C2Pm3Sc3Tl2 [#166] / DFT (r2SCAN) / mean atomic volume 22.4 A^3/atom
CaCu5-type Fe5Gd / r2SCAN+DMFT at 600 K with a fixed double counting, paramagnetic / gap in the paramagnetic DMFT spectral function 0.0 eV / maximum root-mean-square z component of the instantaneous local moment in DMFT 2.25 Bohr magnetons / largest long-lived local moment of the paramagnet along a single axis from dynamical mean-field theory 1.60 Bohr magnetons
NiS5TiY [#143] / r2SCAN+rVV10 / magnetic moment 0.00 Bohr magnetons per atom
AlInO4Sr [#63] / DFT (r2SCAN) / calculated minimum direct band gap 2.92 eV
CoFe2Mn2 [#139] / DFT (r2SCAN) / ΔHf -0.06 eV/atom
HfO5V2 [#9] / r2SCAN+U / ΔHf -2.97 eV/atom
Ba2FeMnO12Sr2TaW [#146], (10-11) surface plane / DFT (r2SCAN) (remark: may be polar) / E_surf 1.10 J/m^2
O6SiV3 [#141] / r2SCAN+U / modulus of elasticity in shear 72 GPa / Young's modulus of elasticity 186 GPa
Bi2NbO5 [P21/c] / r2SCAN+rVV10 / ΔHf -1.94 eV/atom
Ca5Pd3N5 [P4/mmm], double counting: fixed, bands: pbesol, kelvin: 600 / PBEsol+DMFT at 600 K with a fixed double counting, paramagnetic / gap in the paramagnetic DMFT spectral function 0.0 eV / DMFT quasiparticle mass enhancement m*/mb 1.14 / DMFT electronic specific heat coefficient per formula unit 22.6 mJ/(mol K²) / largest long-lived local moment of the paramagnet along a single axis from dynamical mean-field theory 0.20 Bohr magnetons / maximum root-mean-square z component of the instantaneous local moment in DMFT 0.96 Bohr magnetons
Sr2Ca2NiMnNb2O12 [Cc] / DFT (r2SCAN) / mean atomic volume 11.9 A^3/atom
BiNbSb2Te6 [#164] / r2SCAN+rVV10 (remark: the magnetic order is undecided) / magnetic moment 0.16 Bohr magnetons per atom
O5Sc2Se [#14] / r2SCAN+rVV10 / ΔHf -2.80 eV/atom
NO2YZr [#185] / hybrid DFT (HSE06) / calculated band gap 3.23 eV
Ba2Bi3Cs3Sr [#38], (010) surface plane / r2SCAN+rVV10 / E_surf 0.45 J/m^2
LiNO3 (lithium nitrate) [#178] / DFT (r2SCAN) / magnetic moment 0.00 Bohr magnetons per atom
AlFe16Si11Ti4 [#139], (301) surface plane, no spin / DFT (r2SCAN) / E_surf 2.93 J/m^2
NiSnTa [#216], (110) surface plane, no spin / DFT (r2SCAN) / workfunction 4.72 eV
NiO6W2 [#12] / r2SCAN+U / mean atomic volume 11.8 A^3/atom
Cr3Cs2H12K [#166] / DFT (r2SCAN) / maximum local magnetic moment 2.15 Bohr magnetons / magnetisation μ0M 0.00 T / E(lowest non-FM order) − E(FM) -85 meV per magnetic atom
CaPm2TlN [P4/mmm] / r2SCAN+rVV10 / modulus of elasticity in shear 60 GPa / Young's modulus of elasticity 143 GPa
HfMoSnTe6 [#1] / r2SCAN+rVV10 / mean atomic volume 29.4 A^3/atom
ordered Sn0.5Ge0.5 [#58] / DFT (r2SCAN) / mean atomic volume 28.8 A^3/atom
Br4SeZn [#82] / DFT (r2SCAN) / modulus of elasticity in shear 9 GPa / Young's modulus of elasticity 21 GPa